Crystal & System & Method & Remark & ⟨a⟩ along the easiest percolating path [Å] \\
\hline
additional H atom in a-W4N & mean over cells & r²SCAN on a learned potential's geometries & a learned potential made the glass & 1.4 \\